Compound; System; Theory; Remark; ²H quadrupole coupling constant C_Q [MHz]; Quadrupole asymmetry parameter η
amorphous-phase Ga2O3; "H atom (of a hydroxyl; nearest O at 0.963 and 2.44 Å; its O has Ga at 1.91 Å (which has 3 O), Ga at 2.00 Å (5 O)) at interstitial H (charge -1; as a hydroxyl; nearest metals Ga at 2.5 Å, Ga at 2.6 Å, Ga at 3.1 Å, Ga at 3.1 Å and Ga at 3.2 Å)"; HSE06 on r2SCAN geometries; "such values missed their lab check, which had only other elements; a learned potential made the glass; metals trap two of the electrons; includes a lasting rearrangement of the glass"; 0.308; 0.03
amorphous-phase In2O3; "H atom (neighbours In at 1.80 Å (which has 5 O); nearest O at 2.62 and 2.85 Å) at an O vacancy holding one H (charge +1; as H on metal; the missing O was bonded to 4 In; nearest metals In at 2.0 Å, In at 2.4 Å, In at 2.5 Å, In at 2.6 Å and In at 3.4 Å)"; r2SCAN; "such values missed their lab check, which had only other elements; a learned potential made the glass"; 0.051; 0.09
In-Ga-Zn oxide (amorphous, 3:1:1 metal atomic ratio); "H atom (neighbours In at 1.73 Å (which has 4 O); nearest O at 2.47 and 2.71 Å) at an O vacancy holding one H (charge -1; as H on metal; the missing O was bonded to 2 In and 1 Ga; nearest metals In at 2.0 Å, Ga at 2.2 Å, In at 2.3 Å, In at 3.4 Å and Ga at 3.6 Å)"; HSE06 on r2SCAN geometries; "such values missed their lab check, which had only other elements; a learned potential made the glass; metals trap two of the electrons, and in HSE06 such forms are almost never as stable as charge +1"; 0.056; 0.11
amorphous-phase InGaZnO4; "H atom (neighbours Ga at 1.66 Å (which has 4 O), Zn at 1.77 Å (4 O); nearest O at 2.43 and 2.48 Å) at an O vacancy holding one H (charge -1; as H on metal; the missing O was bonded to 2 In and 1 Zn; nearest metals In at 1.8 Å, In at 1.9 Å, Zn at 2.2 Å, Ga at 2.8 Å and Ga at 3.0 Å)"; r2SCAN; "such values missed their lab check, which had only other elements; a learned potential made the glass; the structure isn't a minimum in HSE06; it may ionize in a larger cell; metals trap two of the electrons, and in HSE06 such forms are almost never as stable as charge +1"; 0.062; 0.28
amorphous In-Zn oxide (In:Zn = 2:1); "H atom (neighbours In at 1.87 Å (which has 5 O), In at 1.92 Å (4 O); nearest O at 2.59 and 2.59 Å) at interstitial H (charge -1; as H on metal; nearest metals In at 1.9 Å, In at 1.9 Å, In at 2.5 Å, In at 3.1 Å and In at 3.4 Å)"; LAK on r2SCAN geometries; "such values missed their lab check, which had only other elements; a learned potential made the glass; the structure isn't a minimum in HSE06; usually not the lowest form at this charge; includes a lasting rearrangement of the glass"; -0.039; 0.79
In-Ga-Zn oxide (amorphous, 1:4:1 metal atomic ratio); "H atom (of a hydroxyl; nearest O at 0.993 and 1.70 Å; its O has Ga at 2.06 Å (which has 5 O), In at 2.12 Å (5 O)) at interstitial H (charge -1; as a hydroxyl; nearest metals Ga at 2.4 Å, In at 2.4 Å, Ga at 2.5 Å, Zn at 2.6 Å and Ga at 2.7 Å)"; HSE06 on r2SCAN geometries; "such values missed their lab check, which had only other elements; a learned potential made the glass; metals trap two of the electrons, and in HSE06 such forms are almost never as stable as charge +1"; 0.202; 0.14
amorphous Ga-Zn oxide (Ga:Zn = 2:1); "H atom (neighbours Ga at 1.65 Å (which has 4 O), Zn at 1.68 Å (3 O); nearest O at 2.63 and 2.65 Å) at an O vacancy holding two H (charge +2; as one H on metal and a hydroxyl; the missing O was bonded to 2 Ga and 1 Zn; nearest metals Zn at 1.7 Å, Ga at 1.8 Å, Ga at 3.1 Å, Ga at 3.3 Å and Ga at 3.3 Å)"; HSE06 on r2SCAN geometries; "such values missed their lab check, which had only other elements; a learned potential made the glass; includes a lasting rearrangement of the glass"; 0.085; 0.28
amorphous In-Ga-O with In:Ga = 1:2; "H atom (neighbours Ga at 1.78 Å (which has 4 O), In at 1.95 Å (4 O); nearest O at 2.36 and 2.39 Å) at interstitial H (charge -1; as H on metal; nearest metals Ga at 1.8 Å, In at 2.0 Å, In at 2.7 Å, Ga at 3.2 Å and In at 3.4 Å)"; r2SCAN; "such values missed their lab check, which had only other elements; a learned potential made the glass; usually not the lowest form at this charge"; -0.036; 0.87
amorphous In-Ga oxide (In:Ga = 1:1); "H atom (of a hydroxyl; nearest O at 1.019 and 1.59 Å; its O has In at 2.22 Å (which has 5 O), In at 2.23 Å (5 O), In at 2.23 Å (6 O)) at interstitial H (charge +1; as a hydroxyl; nearest metals Ga at 2.4 Å, In at 2.6 Å, In at 2.6 Å, In at 2.7 Å and In at 2.9 Å)"; r2SCAN; "such values missed their lab check, which had only other elements; a learned potential made the glass"; 0.149; 0.02
amorphous In-Zn-O with In:Zn = 1:1; "H atom (of a hydroxyl; nearest O at 1.002 and 1.71 Å; its O has Zn at 1.90 Å (which has 4 O), Zn at 2.03 Å (4 O), In at 2.35 Å (5 O)) at interstitial H (charge +1; as a hydroxyl; nearest metals Zn at 2.5 Å, Zn at 2.5 Å, In at 2.7 Å, In at 3.0 Å and In at 3.0 Å)"; LAK on r2SCAN geometries; "such values missed their lab check, which had only other elements; a learned potential made the glass"; 0.186; 0.01
In-Ga-Zn oxide (amorphous, 5:1:3 metal atomic ratio); "H atom (of a hydroxyl; nearest O at 1.008 and 1.62 Å; its O has In at 2.11 Å (which has 6 O), Zn at 2.13 Å (5 O)) at interstitial H (charge +1; as a hydroxyl; nearest metals In at 2.5 Å, In at 2.6 Å, Zn at 2.6 Å, In at 2.7 Å and Zn at 2.7 Å)"; r2SCAN; "such values missed their lab check, which had only other elements; a learned potential made the glass"; 0.174; 0.01
In-Ga-Zn oxide (amorphous, 10:1:1 metal atomic ratio); "H atom (neighbours In at 1.83 Å (which has 5 O), In at 2.08 Å (5 O); nearest O at 2.53 and 2.79 Å) at an O vacancy holding two H (charge 0; as two H on metals; the missing O was bonded to 2 Ga and 1 Zn; nearest metals Ga at 1.6 Å, Ga at 2.1 Å, Zn at 2.1 Å, Ga at 3.2 Å and In at 3.5 Å)"; HSE06 on r2SCAN geometries; "such values missed their lab check, which had only other elements; a learned potential made the glass; includes a lasting rearrangement of the glass"; 0.064; 0.10
In-Ga-Zn oxide (amorphous, 1:3:6 metal atomic ratio); "H atom (of a hydroxyl; nearest O at 1.018 and 1.53 Å; its O has Ga at 1.86 Å (which has 4 O), Zn at 1.97 Å (4 O)) at interstitial H (charge +1; as a hydroxyl; nearest metals Ga at 2.2 Å, Zn at 2.3 Å, Zn at 2.3 Å, Zn at 2.7 Å and Zn at 2.8 Å)"; HSE06 on r2SCAN geometries; "such values missed their lab check, which had only other elements; a learned potential made the glass; includes a lasting rearrangement of the glass"; 0.150; 0.22
amorphous Ga-Zn-O with Ga:Zn = 1:1; "H atom (neighbours Ga at 1.67 Å (which has 4 O), Zn at 1.76 Å (3 O); nearest O at 2.61 and 2.62 Å) at an O vacancy holding two H (charge 0; as two H on metals; the missing O was bonded to 2 Ga and 1 Zn; nearest metals Ga at 1.8 Å, Zn at 2.0 Å, Zn at 3.0 Å, Zn at 3.1 Å and Ga at 3.2 Å)"; LAK on r2SCAN geometries; "such values missed their lab check, which had only other elements; a learned potential made the glass; includes a lasting rearrangement of the glass"; 0.080; 0.14
amorphous In-Ga-Zn oxide (In:Ga:Zn = 2:1:3); "H atom (of a hydroxyl; nearest O at 1.010 and 1.49 Å; its O has Zn at 2.00 Å (which has 4 O), In at 2.16 Å (6 O), In at 2.29 Å (5 O)) at interstitial H (charge -1; as a hydroxyl; nearest metals Zn at 2.5 Å, Zn at 2.6 Å, Zn at 2.6 Å, Ga at 2.7 Å and In at 2.7 Å)"; HSE06 on r2SCAN geometries; "such values missed their lab check, which had only other elements; a learned potential made the glass; it may ionize in a larger cell; metals trap two of the electrons, and in HSE06 such forms are almost never as stable as charge +1"; 0.170; 0.01
amorphous In-Ga-O with In:Ga = 2:1; "H atom (neighbours In at 1.95 Å (which has 5 O), In at 1.97 Å (5 O); nearest O at 2.59 and 2.67 Å) at an O vacancy holding one H (charge +1; as H on metal; the missing O was bonded to 4 In; nearest metals In at 2.2 Å, In at 2.2 Å, In at 2.5 Å, In at 2.6 Å and Ga at 3.6 Å)"; LAK on r2SCAN geometries; "such values missed their lab check, which had only other elements; a learned potential made the glass"; -0.033; 0.85
In-Ga-Zn oxide (amorphous, 4:2:3 metal atomic ratio); "H atom (neighbours Zn at 1.58 Å (which has 3 O), In at 2.01 Å (5 O); nearest O at 2.60 and 2.69 Å) at interstitial H (charge -1; as H on metal; nearest metals Zn at 1.6 Å, In at 2.0 Å, Zn at 2.7 Å, Zn at 2.8 Å and Zn at 3.1 Å)"; r2SCAN; "such values missed their lab check, which had only other elements; a learned potential made the glass; usually not the lowest form at this charge; includes a lasting rearrangement of the glass"; 0.068; 0.34
amorphous In-Ga-Zn oxide (In:Ga:Zn = 3:2:1); "H atom (neighbours Ga at 1.71 Å (which has 4 O), In at 1.95 Å (5 O); nearest O at 2.44 and 2.73 Å; H at 2.10 Å) at an O vacancy holding two H (charge 0; as two H on metals; the missing O was bonded to 1 In and 2 Ga; nearest metals Ga at 2.1 Å, In at 2.1 Å, Ga at 2.4 Å, Ga at 3.2 Å and In at 3.7 Å)"; r2SCAN; "such values missed their lab check, which had only other elements; a learned potential made the glass"; 0.058; 0.34
amorphous In-Zn-O with In:Zn = 1:3; "H atom (of a hydroxyl; nearest O at 0.988 and 1.76 Å; its O has Zn at 2.04 Å (which has 5 O), Zn at 2.10 Å (4 O), Zn at 2.15 Å (4 O), In at 2.63 Å (4 O)) at interstitial H (charge -1; as a hydroxyl; nearest metals Zn at 2.3 Å, Zn at 2.4 Å, Zn at 2.5 Å, Zn at 2.5 Å and Zn at 2.5 Å)"; r2SCAN; "such values missed their lab check, which had only other elements; a learned potential made the glass; it may ionize in a larger cell; metals trap two of the electrons, and in HSE06 such forms are almost never as stable as charge +1"; 0.233; 0.03
amorphous Ga-Zn-O with Ga:Zn = 5:1; "H atom (of a hydroxyl; nearest O at 0.994 and 1.62 Å; its O has Ga at 1.87 Å (which has 5 O), Ga at 1.94 Å (5 O)) at interstitial H (charge +1; as a hydroxyl; nearest metals Ga at 2.4 Å, Ga at 2.4 Å, Ga at 2.6 Å, Zn at 2.7 Å and Zn at 3.1 Å)"; r2SCAN; "such values missed their lab check, which had only other elements; a learned potential made the glass"; 0.200; 0.16
amorphous In-Zn-O with In:Zn = 5:1; "H atom (neighbours Zn at 1.63 Å (which has 3 O), In at 1.91 Å (5 O); nearest O at 2.74 and 2.79 Å) at an O vacancy holding two H (charge +2; as one H on metal and a hydroxyl; the missing O was bonded to 2 In and 1 Zn; nearest metals Zn at 1.9 Å, In at 2.3 Å, In at 2.5 Å, Zn at 2.7 Å and In at 3.4 Å)"; HSE06 on r2SCAN geometries; "such values missed their lab check, which had only other elements; a learned potential made the glass"; 0.069; 0.33
amorphous Ga-Zn oxide (Ga:Zn = 1:2); "H atom (neighbours Zn at 1.74 Å (which has 3 O), Zn at 1.81 Å (2 O); nearest O at 2.68 and 2.83 Å) at an O vacancy holding one H (charge -1; as H on metal; the missing O was bonded to 1 Ga and 3 Zn; nearest metals Zn at 1.3 Å, Ga at 1.7 Å, Zn at 2.0 Å, Zn at 2.1 Å and Zn at 3.2 Å)"; LAK on r2SCAN geometries; "such values missed their lab check, which had only other elements; a learned potential made the glass; it may ionize in a larger cell; metals trap two of the electrons, and in HSE06 such forms are almost never as stable as charge +1"; -0.029; 0.61